formula	space group	case	functional	remark	result
β-Si₃N₄(0001) with 6.0 OH/nm² and 6.0 NH/nm²	-	band of the Si-O stretch of O bonded to Hf and Si (mixed with the Hf-O stretch of O bonded to Hf and Si; one mode per cell) at the reacting site after the step O-H* + HfCl4 → O-HfCl3* + HCl, 1.5 nm² surface cell	r2SCAN+rVV10	such values missed their lab check in r2SCAN+rVV10; the product may have lower forms	ω_harm 1017 cm-1; harmonic vibrational frequency upon H-to-D isotopic substitution 1014 cm-1
4H-SiC	P63mc	P on Si's site next to S on C's site, 4H polytype, charge +1, Cs symmetry, local vibrational mode: the 2nd highest of 3, mostly of atoms other than the defect's P, in a phonon gap	r²SCAN	its lab check passed, but had no case like this	harmonic vibrational wavenumber 689 cm-1; harmonic vibrational frequency with carbon-13 substituted for carbon-12 at a neighbouring site 1.81 Å from the defect's phosphorus atom 671 cm-1
α-cristobalite SiO₂(101) surface with 4.9 single silanol groups per nm²	-	band of the bend of OH bonded to Si (mixed with the bend of CH bonded to two C and Ru; the 2nd highest in wavenumber of 3 such; one mode per cell) at the reacting site before the step O-Ru(C5H5)(CO)2* + H2O → O-Ru(OH)(CO)2* + CpH (earlier: RuCpEt(CO)2 binds at O-H and loses Et as C2H6), 1.6 nm² surface cell	rev-vdW-DF2	such values missed their lab check in r2SCAN+rVV10	ω_harm 1010 cm-1
AlN(101̄0) with OH and H coadsorbed one per site on all first-layer Al and N atoms respectively	-	band of the Al-O stretch of OH bonded to Al (mixed with the bend of OH bonded to Al; 3 modes per cell) at the reacting site before the step O-H* + Hf(NMe2)4 → O-Hf(NMe2)3* + HNMe2, 0.9 nm² surface cell	rev-vdW-DF2	-	intensity-weighted mean harmonic frequency 757 cm-1
hydroxylated hexagonal La2O3(0001), with 10.0 OH per nm²	-	band of the bend of OH bonded to Hf and two La (the 3rd highest in wavenumber of 4 such; one mode per cell) at the reacting site after the step O-HfCl3* + H2O → O-HfCl2(OH)* + HCl (earlier: HfCl4 binds at O-H and loses Cl as HCl), 1.2 nm² cell	rev-vdW-DF2	such values missed their lab check in r2SCAN+rVV10; one of several forms of this termination; the product may have lower forms; less sure, as it couples to atoms that were held	ω_harm 759 cm-1
bare Ru(0001) surface	-	band of the bend of CH bonded to two C and N (mixed with the rock of CH3 bonded to C; the lower in wavenumber of 2 such; 2 modes per cell) at the reacting site after the step SiH3(NiPr2) → SiH3* + NiPr2*, 1.0 nm² surface cell	r2SCAN+rVV10	such values missed their lab check in r2SCAN+rVV10; the product may have lower forms	intensity-weighted mean harmonic frequency 1251 cm-1
hydroxylated m-HfO₂(1̄11) (2.3 terminal OH and 2.3 μ-OH per nm²)	-	band of the O-H stretch of hydrogen-bonded OH bonded to two Hf (one mode per cell) at the reacting site after the step O-H* + HfCp2Cl2 → O-Hf(C5H5)2Cl* + HCl, 1.3 nm² surface cell	r2SCAN+rVV10	such values missed their lab check in r2SCAN+rVV10; the product may have lower forms	ω_harm 3418 cm-1; harmonic vibrational frequency upon H-to-D isotopic substitution 2490 cm-1
clean Si(001)-2×1	-	band of the C-H stretch of CH bonded to three Si (one mode per cell) at the reacting site after the step AsH3(g) → AsH2* + H* (at the two atoms of one dimer (bare Si and bare C)), 2.4 nm² cell	rev-vdW-DF2	the product may have lower forms	ω_harm 2923 cm-1
amorphous InGaZnO4 with 6.9 OH per nm²	-	band of the C-C stretch of CH3 bonded to C (mixed with the skeletal bend at SiH2 bonded to N and O; bend of OH bonded to Ga and In; the 4th highest in wavenumber of 4 such; one mode per cell) at the reacting site before the step O-SiH2(NHtBu)* + H2O → O-SiH2(OH)* + tBuNH2 (earlier: SiH2(NHtBu)2 binds at O-H and loses NHtBu as tBuNH2), 1.2 nm² cell	r2SCAN+rVV10	such values missed their lab check in r2SCAN+rVV10; one small patch, and a learned potential made the glass	ω_harm 740 cm-1
bare Rh(111)	-	band of the symmetric Rh-N stretch of N bonded to two C and two Rh (mixed with the motion of the slab's own bonds; one mode per cell) at the reacting site before the step NMe2* + H* → HNMe2 (earlier: HNMe2 dissociates at a bond to H), 1.0 nm² cell	PBEsol	such values missed their lab check in r2SCAN+rVV10	ω_harm 317 cm-1
hydroxylated α-Al2O3(0001), with 15.3 bridging OH per nm²	-	band of the Al-O stretch of OH bonded to two Al (5 modes per cell) at the reacting site before the step O-H* + O-HfCl3* → (O)2HfCl2* + HCl (earlier: HfCl4 binds at O-H and loses Cl as HCl), 1.4 nm² cell	rev-vdW-DF2	such values missed their lab check in r2SCAN+rVV10; less sure, as it couples to atoms that were held	intensity-weighted mean harmonic frequency 682 cm-1
wurtzite GaN	P63mc	B on Ga's site next to Ca on Ga's site, charge 0, Cs symmetry, local vibrational mode: the 2nd highest of 9	r²SCAN	-	harmonic vibrational wavenumber 920 cm-1; harmonic LVM frequency for ¹⁰B instead of ¹¹B at the defect B site 950 cm-1